{"formula": "tetragonal TiPbO3", "sg": "P4mm, no. 99", "case": "[100] axis strained by -3.6%, remaining dimensions unchanged", "xc": "r2SCAN", "calculated band gap [eV]": 2.03}